{"formula": "a single Sn adatom at an A step (with a square microfacet) of Pd(111)", "xc": "r2SCAN+rVV10", "remark": "this method missed its lab check on metal adatoms; the slab's magnetism may be an artefact", "adsorption energy at the step's foot, from the free atom (negative if bound) [eV]": -5.917}
{"formula": "Rh monomer at an A step (square microfacet) on Al(111)", "xc": "r2SCAN+rVV10", "remark": "this method missed its lab check on metal adatoms; the adatom is metastable, as it's lower once it enters or rearranges the surface", "adsorption energy at the step's foot, from the free atom (negative if bound) [eV]": -6.830}
{"formula": "a single Bi adatom at a close-packed step of Mo(110)", "xc": "r2SCAN+rVV10", "remark": "this method missed its lab check on metal adatoms; the slab's magnetism may be an artefact", "adsorption energy at the step's foot, from the free atom (negative if bound) [eV]": -4.913}
{"formula": "Pt monomer at an A step (square microfacet) on Cu(111)", "xc": "RPBE", "remark": "the same calculation in r2SCAN+rVV10 missed its lab check on metal adatoms; the adatom is metastable, as it's lower once it enters or rearranges the surface", "adsorption energy at the step's foot, from the free atom (negative if bound) [eV]": -4.771}
{"formula": "Zr monomer at an A step (square microfacet) on Ir(111)", "xc": "r2SCAN+rVV10", "remark": "this method missed its lab check on metal adatoms", "adsorption energy at the step's foot, from the free atom (negative if bound) [eV]": -9.275}
{"formula": "lone Ta adatom on stepped Re(0001) at the B step (triangular microfacet)", "xc": "RPBE", "remark": "the same calculation in r2SCAN+rVV10 missed its lab check on metal adatoms", "adsorption energy at the step's foot, from the free atom (negative if bound) [eV]": -7.407}
{"formula": "Al monomer at an A step (square microfacet) on Hf(0001)", "xc": "RPBE", "remark": "the same calculation in r2SCAN+rVV10 missed its lab check on metal adatoms; the slab's magnetism may be an artefact", "adsorption energy at the step's foot, from the free atom (negative if bound) [eV]": -3.818}
{"formula": "a single Ag adatom at a close-packed step of V(110)", "xc": "r2SCAN+rVV10", "remark": "this method missed its lab check on metal adatoms", "adsorption energy at the step's foot, from the free atom (negative if bound) [eV]": -3.443}
{"formula": "lone Cu adatom on stepped Ti(0001) at the B step (triangular microfacet)", "xc": "DFT (PBEsol)", "remark": "the same calculation in r2SCAN+rVV10 missed its lab check on metal adatoms", "adsorption energy at the step's foot, from the free atom (negative if bound) [eV]": -4.225}
{"formula": "single Sb adatom at a densely packed step edge of Rh(100)", "xc": "r2SCAN+rVV10", "remark": "not checked against measurements; the program warned about an electronic state; the slab's magnetism may be an artefact", "adsorption energy at the step's foot, from the free atom (negative if bound) [eV]": -5.801}
{"formula": "a single Cu adatom at a B step (with a triangular microfacet) of Ag(111)", "xc": "r2SCAN+rVV10", "remark": "this method missed its lab check on metal adatoms", "adsorption energy at the step's foot, from the free atom (negative if bound) [eV]": -3.397}
{"formula": "Nb monomer at an A step (square microfacet) on Ru(0001)", "xc": "RPBE", "remark": "the same calculation in r2SCAN+rVV10 missed its lab check on metal adatoms", "adsorption energy at the step's foot, from the free atom (negative if bound) [eV]": -7.155}
{"formula": "lone Pt adatom on stepped Zr(0001) at the B step (triangular microfacet)", "xc": "RPBE", "remark": "the same calculation in r2SCAN+rVV10 missed its lab check on metal adatoms; the program warned about an electronic state; the slab's magnetism may be an artefact", "adsorption energy at the step's foot, from the free atom (negative if bound) [eV]": -6.890}